Simulation summary

α-cristobalite SiO2(101) with 4.9 single silanols per nm², etch step (*O)3Si(CH3) + H2O(g) → (*O)2Si(CH3)(OH) + *OH (H2O breaking the Si-O back bond), 1.63 nm² cell by transition-state theory on r2SCAN+rVV10 (remark: this method missed its lab check on barriers) → log10 of the rate constant of crossing the barrier in s⁻¹ (from the adsorbed state, 25 °C) -21.3, log10 of the rate constant of crossing the barrier in s⁻¹ (from the adsorbed state, 250 °C) -6.9, log10 of the rate constant of crossing the barrier in s⁻¹ (from the adsorbed state, 600 °C) 0.8